Calculated properties

With GGA-PBEsol, we obtain for Sn_In (site 1 of 2) in orthorhombic InSc₂N₃ (space group Amm2) (1 out of 4) a substitution energy of 0.70 eV.

Calculations on S_N (next to 2 Al and 2 Ga) in monoclinic GaAl₂N₃ (space group P2) (1 out of 12) with r2SCAN+D4 (remark: doubtful: it includes the strain energy of another functional's geometry) yield a substitution energy of 3.39 eV.

With r²SCAN, we obtain for Sn substituting for Al (next to 1 Bi and 3 Sb) in Al3GaSb3Bi (space group Pmm2) (1 in 12) (remark: doubtful) a substitution energy of 0.98 eV.

With PET-OMat-S (machine-learned potential), we obtain for Sn_As (next to 2 Ge and 1 Si) in a sheet of Ge₃Si₃P₄As₂ (1 out of 6) a substitution energy of 1.07 eV.

With PBE+D3(BJ), we obtain for As_Se (site 1 of 3) in trigonal HfSnSSe₃ (space group P3m1) (1 out of 12) a substitution energy of 1.97 eV.

With PBE+D3(BJ), we obtain for Sb_Sn in rhombohedral GeSiCSn (space group R3m) (1 out of 7) a substitution energy of 1.42 eV.

Calculations on In substituting for Si (next to 1 Hf, 2 Si, 4 Ti and 2 Zr) in HfZrTi2Si4 (space group P-1) (1 in 16) with r²SCAN yield a substitution energy of 1.84 eV.

Calculations on Si substituting for Al in InGaAlN3 (space group P3m1) (1 in 4) with PBE+D3 (remark: doubtful: it includes the strain energy of another functional's geometry) yield a substitution energy of 1.61 eV.

With GGA-PBEsol, we obtain for Sb_Bi in cubic Na₃Bi (1 out of 8) a substitution energy of -0.12 eV.

With PET-OMat-S (machine-learned potential), we obtain for Bi_Ge (site 2 of 4) in monoclinic ordered Ge₀.₈Si₀.₂ (space group C2/m) (1 out of 24) a substitution energy of 1.08 eV.

Calculations on Se_S (next to 3 Cd and 1 Mn) in trigonal Cd₂MnS₃ (space group P3m1) (1 out of 12) with GGA-PBEsol (remark: not the ground state; doubtful: it includes the strain energy of another functional's geometry) yield a substitution energy of 0.31 eV.

With GGA-PBE, we obtain for Sb_Si (next to 3 Ge and 1 Si) in monoclinic ordered Ge₀.₇Si₀.₃ (space group Cm) (1 out of 9) (remark: doubtful: it includes the strain energy of another functional's geometry) a substitution energy of 0.91 eV.

Calculations on Zn_Al (next to 3 As and 1 Sb) in monoclinic Al₃As₂Sb (space group Cm) (1 out of 15) with PET-OMAD-S (machine-learned potential) yield a substitution energy of 0.68 eV.

Calculations on Al substituting for Si (site 1 of 2) in Sn2Si3Ge5 (space group I-4m2) (1 in 9) with PET-MAD-S 1.6 (machine-learned potential) yield a substitution energy of -0.08 eV.

With revPBE, we obtain for Ga_Ge in cubic Ge₃N₄ (space group I-43d) (1 out of 12) (remark: doubtful: it includes the strain energy of another functional's geometry) a substitution energy of 0.67 eV.

Calculations on P_Si in wurtzite SiC ((0001)-oriented, in-plane biaxial strain of -0.75%, 1 of 18 sites doped) with SevenNet-l3i5 (machine-learned potential) yield a substitution energy of 0.85 eV.

With vdW-DF-cx, we obtain for Mg_Zn (site 1 of 2) in rhombohedral CdZn₂In₂O₆ (space group R3m) (1 out of 8) (remark: doubtful: it includes the strain energy of another functional's geometry) a substitution energy of -2.57 eV.

With RPBE, we obtain for W_Ti in Ti₂AlN MAX phase (1 out of 16) (remark: doubtful: it includes the strain energy of another functional's geometry) a substitution energy of 1.88 eV.

Calculations on Rh_Ru in marcasite-type RuP₂ (1 out of 8) with SevenNet-0 (machine-learned potential) yield a substitution energy of -0.27 eV.

Calculations on Al_Ca in orthorhombic CaZnF₄ (space group Cmmm) (1 out of 4) with DFT-LDA (remark: doubtful: it includes the strain energy of another functional's geometry) yield a substitution energy of 3.41 eV.

With rSCAN, we obtain for As_Te in 1T-PtTe₂ (1 out of 18) (remark: doubtful: it includes the strain energy of another functional's geometry) a substitution energy of 0.24 eV.

Calculations on Ga_Pb in rhombohedral PbMgSSe (space group R3m) (1 out of 7) with GGA-PBEsol yield a substitution energy of 0.77 eV.

Calculations on Mg_Ga in cubic ordered Al₀.₇₅Ga₀.₂₅N (space group Pm-3m) (1 out of 4) with GGA-PBEsol yield a substitution energy of -0.44 eV.

With GGA-PBE, we obtain for Hg_Al (next to 8 Al and 4 Ta) in tetragonal ordered Ta₀.₅Nb₀.₅Al₃ (space group P4/mmm) (1 out of 24) a substitution energy of 1.55 eV.

Calculations on I substituting for S in Zn2SeS (space group P-4m2) (1 in 8) with r²SCAN (remark: doubtful) yield a substitution energy of 2.64 eV.

Calculations on Ge_P (next to 1 Si and 3 Zn) in rhombohedral ZnSiP₂ (space group R3m) (1 out of 14) with GGA-PBEsol yield a substitution energy of 1.73 eV.

Calculations on P substituting for Ge in GeSi2 (space group P-3m1) (under +1% of biaxial strain in the (0001) plane ({111} on the underlying cubic axes), 1 in 8) with DFT-LDA (remark: doubtful: it includes the strain energy of another functional's geometry) yield a substitution energy of 0.28 eV.

Calculations on W_Nb in hexagonal Hf₂Ta₃NbN₆ (space group P-6m2) (1 out of 4) with PET-OMat-S (machine-learned potential) yield a substitution energy of 2.04 eV.

Calculations on Sn_Pt (next to 6 Se) in trigonal Pt₃S₂Se₄ (space group P-3m1) (1 out of 12) with PBE+D3(BJ) yield a substitution energy of 0.10 eV.

Calculations on In_Sn (site 3 of 4) in monoclinic Au₃Cu₅Sn₈ (space group P2/m) (1 out of 16) with r²SCAN yield a substitution energy of -0.26 eV.

Calculations on Bi_Se in trigonal Mo₂S₂SeTe (space group P3m1) (1 out of 4) with PBE+D3(BJ) yield a substitution energy of 1.94 eV.

With PBE+D3(BJ), we obtain for Au_Sn (site 2 of 2) in monoclinic PbSn₂O₃ (space group P2₁/m) (1 out of 8) a substitution energy of 2.90 eV.